Computed values

We ran r2SCAN on the (011) surface of Zr2AlSi2 in Immm and found that its work function Φ is 4.14 eV.
When the (001) surface of barium titanium oxide Ba3Ti2O6 in #139 is calculated with PBEsol, the work function Φ is 1.74 eV.